Computed values

SevenNet-0+D3(BJ) (machine-learned potential) run on SbTaF8 in P2/m finished: lowest optical-branch frequency at the BZ center (negative for an imaginary mode) = -122.0 cm⁻¹
GGA-PBE run on ilmenite-type LiTaO3 finished: lowest optical-branch frequency at the BZ center (negative for an imaginary mode) = 111.0 cm⁻¹
PET-OMat-S (machine-learned potential) run on ScNbO4 in P-4m2, P = 9 GPa finished: lowest optical-branch frequency at the BZ center (negative for an imaginary mode) = -116.8 cm⁻¹
SevenNet-0 (machine-learned potential) run on Heusler MnNi2Ge in Fm-3m finished: lowest optical-branch frequency at the BZ center (negative for an imaginary mode) = 110.7 cm⁻¹
LDA run on CoNiAl2 in P4/mmm, at 4 GPa finished: lowest optical-branch frequency at the BZ center (negative for an imaginary mode) = 197.8 cm⁻¹
SevenNet-0 (machine-learned potential) run on Sr3ZrOsO7 in I4mm finished: lowest optical-branch frequency at the BZ center (negative for an imaginary mode) = 36.77 cm⁻¹
r2SCAN+D3(BJ) run on rutile SnO2 in P42/mnm, +2.4% biaxial strain in the (110) plane finished: lowest optical-branch frequency at the BZ center (negative for an imaginary mode) = 136.2 cm⁻¹
PET-OMat-S (machine-learned potential) run on ordered Si0.375Ge0.625 in P-43m finished: lowest optical-branch frequency at the BZ center (negative for an imaginary mode) = 89.06 cm⁻¹
PET-OMat-S+D3(BJ) (machine-learned potential) run on trigonal Te in P3121 finished: lowest optical-branch frequency at the BZ center (negative for an imaginary mode) = 83.15 cm⁻¹
GGA-PBEsol run on CrPb2O5 in C2/m, -0.8% uniaxial strain along [100] finished: lowest optical-branch frequency at the BZ center (negative for an imaginary mode) = 29.42 cm⁻¹, orientationally averaged electronic relative permittivity εr,∞ = 5.493, directionally averaged long-wavelength refractive index = 2.344 [measured: unstrained CrPb2O5 (phoenicochroite, C2/m): refractive index = 2.34 (single crystal, at 589 nm, least principal value)]
MACE-MPA-0 (machine-learned potential) run on InCrO3 in Pna21 finished: lowest optical-branch frequency at the BZ center (negative for an imaginary mode) = 84.65 cm⁻¹
GGA-PBEsol run on ordered Si0.5Ge0.5 in R-3m, (11-20)-plane biaxial strain: -1% finished: lowest optical-branch frequency at the BZ center (negative for an imaginary mode) = 71.26 cm⁻¹
EAM (force field) run on ordered W0.5Mo0.5 in Cmmm, +1.5% strain along [001], no Poisson relaxation finished: lowest optical-branch frequency at the BZ center (negative for an imaginary mode) = 143.1 cm⁻¹
GGA-PBEsol run on L12 AlFe3 in Pm-3m finished: lowest optical-branch frequency at the BZ center (negative for an imaginary mode) = 230.3 cm⁻¹
GGA-PBEsol run on VTe2, nanosheet finished: lowest optical-branch frequency at the BZ center (negative for an imaginary mode) = 88.65 cm⁻¹
PET-OMat-S (machine-learned potential) run on In5GaP6 in Pm finished: lowest optical-branch frequency at the BZ center (negative for an imaginary mode) = 48.33 cm⁻¹
PET-OMAD-S (machine-learned potential) run on ordered In0.75Ga0.25Sb in P-43m finished: lowest optical-branch frequency at the BZ center (negative for an imaginary mode) = 41.37 cm⁻¹
PET-MAD-S 1.6 (machine-learned potential) run on ordered Sn0.5Ge0.5C7 in Imm2 finished: lowest optical-branch frequency at the BZ center (negative for an imaginary mode) = 196.2 cm⁻¹
PBE+D3(BJ) run on CdI2-type PtSe2, (0001)-plane biaxial strain: -1% finished: lowest optical-branch frequency at the BZ center (negative for an imaginary mode) = 162.6 cm⁻¹
WC run on Ni2AsBr in P-4m2 finished: lowest optical-branch frequency at the BZ center (negative for an imaginary mode) = 81.80 cm⁻¹
LDA run on tetragonal CsO2, (001) biaxial strain, ε∥ = -3.6%, ε⊥ = 0 finished: lowest optical-branch frequency at the BZ center (negative for an imaginary mode) = 187.1 cm⁻¹
MACE-MPA-0 (machine-learned potential) run on ordered Ga0.75Al0.25P in P3m1, at the lattice parameters of Ga3AlAs4 finished: lowest optical-branch frequency at the BZ center (negative for an imaginary mode) = 65.79 cm⁻¹
PET-MAD-S 1.6 (machine-learned potential) run on ordered In2S1.5Se1.5 in R32 finished: lowest optical-branch frequency at the BZ center (negative for an imaginary mode) = 53.31 cm⁻¹
LDA+SOC run on ordered Si0.5Ge0.25Sn0.25 in P3m1, P = 2 GPa finished: lowest optical-branch frequency at the BZ center (negative for an imaginary mode) = 45.25 cm⁻¹
GGA-PBEsol run on alpha-quartz SiO2 finished: lowest optical-branch frequency at the BZ center (negative for an imaginary mode) = 121.5 cm⁻¹, orientationally averaged electronic relative permittivity εr,∞ = 2.481, directionally averaged long-wavelength refractive index = 1.575, optical birefringence (extraordinary minus ordinary) = 0.010 [measured: electronic permittivity = 2.4 (α-quartz), refractive index = 1.54 (quartz, natural), size of the birefringence = 0.009 (quartz, amethyst quartz)]
LDA run on La2O3 in P-3m1, (10-10)-plane biaxial strain: +2.4% finished: lowest optical-branch frequency at the BZ center (negative for an imaginary mode) = 104.0 cm⁻¹
PET-OMat-S (machine-learned potential) run on B2Te5 in I4/m finished: lowest optical-branch frequency at the BZ center (negative for an imaginary mode) = 85.23 cm⁻¹
SevenNet-0+D3(BJ) (machine-learned potential) run on KCdSb in P4/nmm, +1.5% strain along [110], no Poisson relaxation finished: lowest optical-branch frequency at the BZ center (negative for an imaginary mode) = 33.80 cm⁻¹
PET-OMat-S (machine-learned potential) run on MgO in P42/mnm, at the lattice parameters of ZnO finished: lowest optical-branch frequency at the BZ center (negative for an imaginary mode) = 106.6 cm⁻¹
EAM (force field) run on CoMg2 in P-3m1 finished: lowest optical-branch frequency at the BZ center (negative for an imaginary mode) = 102.7 cm⁻¹
SevenNet-0 (machine-learned potential) run on ordered Sc0.6In0.2Ga0.2N in R3m finished: lowest optical-branch frequency at the BZ center (negative for an imaginary mode) = 49.55 cm⁻¹
PET-OMat-S (machine-learned potential) run on Cu4CdMgSn2S8 in P-42m finished: lowest optical-branch frequency at the BZ center (negative for an imaginary mode) = 50.33 cm⁻¹